Task: estimate the r2SCAN meta-GGA result for orthorhombic WTaB in Cmcm, no. 63.
Answer: shear elastic modulus 194 GPa and E-modulus 481 GPa

Task: estimate the r2SCAN meta-GGA result for tetragonal Al6PtCa in P4/mmm, no. 123.
Answer: shear elastic modulus 41 GPa and E-modulus 107 GPa